First-principles data

With r2SCAN, we obtain for Sr3Ni4Ir2As6 (strontium nickel iridium arsenide) (space group Immm, orthorhombic) a formation energy per atom of -0.70 eV atom⁻¹.

Calculations on Mn2RhN (manganese rhodium nitride) (space group R-3m, rhombohedral) with r2SCAN yield an orbital-resolved DOS at E_F for Mn 3d (eV⁻¹ per Mn atom) of 0.39, an orbital-resolved DOS at E_F for Rh 4d (eV⁻¹ per Rh atom) of 0.87 and an orbital-resolved DOS at E_F for N 2p (eV⁻¹ per N atom) of 0.16.

With r2SCAN, we obtain for Na4TlF5 (sodium thallium fluoride) (space group C2/m, monoclinic) a valence-band separation E_v1 − E_v2 of 2.14 eV.

Calculations on the Dy-Hg compound DyHg3 (space group P6_3/mmc, hexagonal) with r2SCAN yield a formation energy per atom of -0.43 eV atom⁻¹.

Calculations on TiCo2Al3 (space group P4/mmm) with r2SCAN yield a bare conduction-electron plasma energy E_p of 3.37 eV, a lowest plasmon energy of 18.32 eV, a fraction of incident sunlight absorbed by an opaque specimen of 46 %, a visible light transmission (VLT) through a 10 nm film of 31 % and an average interband ε₂ between 800 and 2500 nm of 33.

With r2SCAN, we obtain for YNiZnGa2 (space group I-4m2) an intensity reflection coefficient at 450 nm of 45 %, an intensity reflection coefficient at 550 nm of 39 %, an intensity reflection coefficient at 633 nm of 45 % and an intensity reflection coefficient at 650 nm of 47 %.

With r2SCAN, we obtain for Ir-193 Moessbauer spectrometry of V-Rh-Ir compound V2Rh9Ir (space group P4/mmm, tetragonal) a δ(Ir) relative to metallic Ir of 0.67 mm/s.

Calculations on CsAmCl6 (cesium americium chloride) (space group R-3m, rhombohedral) with r2SCAN+rVV10 yield an energy above the ground-state hull of 88 meV per atom, an E_coh of 3.21 eV atom⁻¹, a density of 3.91 g/cm^3 and a formation energy per atom including spin-orbit coupling of -1.857 eV atom⁻¹.

With r2SCAN+rVV10 shifted to the HSE06 gap, we obtain for Al2Mg2Se3S2 (space group P-3m1, trigonal) a calculated onset energy in excess of the band gap E_g of 1.07 eV, an E_onset (direct absorption, α = 10/μm) of 4.47 eV, an α_direct at λ = 589 nm of 0.00 per μm and a photovoltaic efficiency limit of a 0.5 μm film from direct optical transitions of 3.9 %.

With r2SCAN+U, we obtain for Li3Fe2TiO6 (lithium iron titanium oxide) (space group P-1, triclinic) a shortest Ti–O bond length of 1.95 Å, a shortest Fe–O bond length of 2.02 Å and a shortest Li–O bond length of 2.06 Å.

Calculations on Cr2ZrSbO8 (space group Cmmm) with r2SCAN+U yield a log-log slope of magnetic moment versus volume of 0.63 and a bulk modulus B of 216 GPa.

Calculations on Ag2Au5Ge2 (silver gold germanide) (space group P-1, triclinic) with r2SCAN yield a lightness in the CIE L*a*b* color space of 86, a CIELAB a* of 0.00, a colour coordinate b* of 3 and a C* of 3.

Calculations on InCrI6 (indium chromium iodide) (space group C2, monoclinic) with r2SCAN+U+rVV10 yield a hole density-of-states effective mass of 1.7 m₀, a hole effective density of states (Nv) at 300 K of 5.8e+19 cm^-3 and a ΔE to next VB (same spin) of 0.02 eV.

With r2SCAN+rVV10, we obtain for AgCu(NH3)4(SCN)3 (space group C2/m, monoclinic) a b-axis hole effective mass of 17 m₀ and a hole effective mass at 8° from the normal to the ab plane of 17 m₀.

With r2SCAN, we obtain for CaTlP3O9 (space group P-6c2, hexagonal) a bulk modulus B of 51.6 GPa.

With r2SCAN, we obtain for Y4PdGe8 (yttrium palladium germanide) (space group Pmm2, orthorhombic) a 400–700 nm absorption cross section per volume of a sphere in water in the small-particle limit of 16 μm²/μm³ and a 700–1350 nm absorption cross section per volume of a sphere in water in the small-particle limit of 6.2 μm²/μm³.

With r2SCAN+rVV10, we obtain for Bi2Se3 (space group C2/m) (remark: elastically unstable) an elastic stiffness constant C44 of 18.0 GPa, an elastic stiffness constant C55 of 16.0 GPa, an elastic stiffness constant C66 of 3.7 GPa, an elastic stiffness constant C15 of -1.5 GPa, an elastic stiffness constant C25 of 11.8 GPa and an elastic stiffness constant C35 of 4.0 GPa.

Calculations on K2CeSc2S6 (potassium cerium scandium sulfide) (space group C2/m, monoclinic) with r2SCAN+rVV10 yield an energy above the ground-state hull of 33 meV per atom, an E_coh of 5.04 eV atom⁻¹ and a density of 2.92 g/cm^3.

With HSE06, we obtain for alpha-Tm2Si2O7 (remark: 4f levels left out) a calculated bandgap of 6.49 eV.

With r2SCAN, we obtain for the Zr-Ir-Ga compound Zr2IrGa2 (space group P4/mnc, tetragonal) an elastic stiffness constant C11 of 278 GPa, an elastic stiffness constant C12 of 102 GPa, an elastic stiffness constant C13 of 84.1 GPa, an elastic stiffness constant C33 of 226 GPa, an elastic stiffness constant C44 of 113 GPa and an elastic stiffness constant C66 of 95.8 GPa.

With r2SCAN+rVV10 shifted to the HSE06 gap, we obtain for beta-SnCsBr3 a refractive index in the long-wavelength limit of 2.40, a high-frequency relative permittivity of 5.76, a real part of the complex refractive index at 589 nm of 2.62, a long-wavelength birefringence of 0.137, an optical anisotropy Δn (589 nm) of 0.099 and an E_onset (direct absorption, α = 1/μm) of 1.07 eV.

With r2SCAN, we obtain for the Hf-V-Cr compound HfVCr4 (space group F-43m, cubic) a mean Hf Bader volume of 13.4 Å^3, a mean V Bader volume of 11.8 Å^3 and a mean Cr Bader volume of 13.9 Å^3.

Calculations on Rb2O2F2 (space group P2_1/c, monoclinic) with r2SCAN yield an absolute value of the nuclear quadrupole coupling constant of oxygen of 8.97 MHz, a position of the highest-frequency peak in the oxygen NQR spectrum of 2.69 MHz, a V_zz(F) of 0.50 ×10²¹ V/m² and a η_Q(F) of 0.24.

With r2SCAN+rVV10, we obtain for C9H9ClN2O2 (space group P-1, triclinic) a bulk modulus B of 15 GPa.

With r2SCAN, we obtain for Mg6In2Ga (space group P-62m) a Ga 4p orbital occupancy per atom of 3.7 and a mean energy of the filled gallium 4p states measured from the Fermi level of -2.49 eV.

With r2SCAN, we obtain for the V-Ni-Ga compound VNi4Ga3 (space group P4/mmm, tetragonal) a plasma frequency of 4.49 eV, an rms Fermi velocity ⟨v_F²⟩^(1/2) of 4.13 ×10⁵ m/s, a bulk resistivity × electron mean free path of 10.8 ×10⁻¹⁶ Ω m², a plasma frequency along the direction where it is lowest of 3.45 eV, a highest plasma frequency ω_p in any direction of 4.93 eV and a resistivity × MFP along the best axis of 8.93 ×10⁻¹⁶ Ω m².

Calculations on NiCu2GeS4 (space group C2, monoclinic) with r2SCAN yield a first-order pressure coefficient of the electronic gap of -12.9 meV/GPa, a calculated band gap volume deformation potential of 1.07 eV, a calculated derivative of the smallest direct gap with respect to ln V of 0.53 eV, a log-log slope of magnetic moment versus volume of 0.50 and a bulk modulus B of 83.5 GPa.

With r2SCAN, we obtain for TbAl3 (space group R-3m) a Tb 5d orbital occupancy per atom of 2.7, a mean energy of the filled terbium 5d states measured from the Fermi level of -2.40 eV, an Al 3p orbital occupancy per atom of 2.0 and a mean energy of the filled aluminum 3p states measured from the Fermi level of -3.19 eV.

With r2SCAN, we obtain for HfCrSb4 (hafnium chromium antimonide) (space group Cm, monoclinic) (remark: metallic, and in good metals electrons carry most of the heat) a B/G ratio of 1.91, a v_l of 3.57 km/s, a transverse wave speed c_T of 1.98 km/s, a Debye-averaged speed of sound of 2.21 km/s, a Debye temperature (Θ_D) of 228 K and a glass limit of κ_lat of 0.50 W/(m K).

With r2SCAN, we obtain for Y2HfP3 (yttrium hafnium phosphide) (space group P-3m1, trigonal) an elastic stiffness constant C11 of 204 GPa, an elastic stiffness constant C12 of 52.3 GPa, an elastic stiffness constant C13 of 69.2 GPa, an elastic stiffness constant C33 of 190 GPa, an elastic stiffness constant C44 of 93.5 GPa and an elastic stiffness constant C14 of 26.0 GPa.

With r2SCAN, we obtain for the Sc-Ni-Pt-Sn compound ScNiPtSn (space group F-43m, cubic) a mean Sc Bader volume of 10.1 Å^3, a mean Ni Bader volume of 14.9 Å^3, a mean Pt Bader volume of 22.8 Å^3 and a mean Sn Bader volume of 18.1 Å^3.

Calculations on C3H6N2O (space group I4_1/a, tetragonal) with r2SCAN+rVV10 yield a formation energy per atom of -0.35 eV atom⁻¹.